First-principles data

Task: estimate the DFT (r2SCAN) result for BaMg3Au in P21/m.
Answer: small-sphere absorption in water over the 400–700 nm range 22 μm²/μm³ and small-sphere absorption in water over the 700–1350 nm range 4.3 μm²/μm³

Q: What does r2SCAN+rVV10 give for monoclinic RbKCo$_{2}$Se$_{4}$ in No. 5?
A: The free-carrier plasma frequency is 1.33 eV, the Fermi-surface rms average of v$_{F}$ is 2.41 ×10⁵ m/s, the product of electrical resistivity ρ and carrier mean free path λ is 69.8 ×10⁻¹⁶ Ω m², the lowest plasma frequency ω$_{p}$ is 0.22 eV, the maximum Drude plasma frequency is 2.26 eV and the best-axis ρλ is 24.6 ×10⁻¹⁶ Ω m².

Q: What does r2SCAN+rVV10 give for orthorhombic Rb$_{2}$SrCdP$_{2}$ in No. 26?
A: The minimum Cd–P interatomic distance is 2.71 Å, the minimum Sr–P interatomic distance is 3.06 Å and the minimum Rb–P interatomic distance is 3.20 Å.

Q: What does DFT (r2SCAN) give for monoclinic Ba$_{5}$Pt$_{5}$Zn$_{2}$ in No. 12?
A: The average volume per atom is 27.7 Å^3/atom.

Q: What does r2SCAN+rVV10 shifted to the HSE06 gap give for trigonal KNaPuCl$_{6}$ in No. 163?
A: The ordinary index n$_{o}$ at 589 nm (E ⊥ c) is 1.72 and the refractive index for 589 nm light polarised parallel to the c-axis is 1.69.

Task: estimate the DFT (r2SCAN) result for orthorhombic Ca$_{2}$InGaO$_{5}$ in No. 36.
Answer: avg. Bader vol. (Ca) 11.7 Å^3, avg. Bader vol. (In) 11.9 Å^3, avg. Bader vol. (Ga) 8.9 Å^3 and avg. Bader vol. (O) 14.3 Å^3

Q: What does r2SCAN shifted to the HSE06 gap give for tetragonal Na$_{2}$SbF$_{6}$ in No. 136?
A: The zero-frequency electronic refractive index is 1.59, the high-frequency dielectric constant ε$_{∞}$ is 2.53, the index of refraction at 589 nm is 1.24, the long-wavelength Δn is 0.038, the birefringence at 589 nm is 0.163 and the threshold energy for direct absorption of 1 per micrometer is 1.60 eV.

Q: What does DFT (r2SCAN) give for Co13Ga3 in Amm2?
A: The modulus of rigidity is 79.1 GPa, the Young's modulus (Y) is 208 GPa, the Poisson's ratio σ is 0.31, the mass density is 8.92 g/cm³, the modulus of hydrostatic compression is 185 GPa and the elastic anisotropy (universal index) is 2.8.